Calculated properties

At the DFT (PBEsol) level, Zr2ReIn [P4/mmm] shows a bulk modulus B of 138 GPa. According to DFT (r2SCAN), Ti5GeSi2 [I4/mcm] has a bulk modulus B of 138 GPa. At the DFT (r2SCAN) level, TiHf5C6 [C2/m] shows a bulk modulus B of 245 GPa. According to DFT (r2SCAN), Th2PdSi3 [Fmmm] has a bulk modulus B of 129 GPa. At the DFT (r2SCAN) level, Mg2BaO3 [C2/m] shows a bulk modulus B of 64 GPa. At the DFT (r2SCAN) level, CoGeAs [P2_1/c] shows a bulk modulus B of 130 GPa. At the DFT (r2SCAN) level, As2TeSe2 [P21/c] shows a bulk modulus B of 14 GPa. According to DFT (r2SCAN), Cu2HfP2 [P-3m1] has a bulk modulus B of 140 GPa.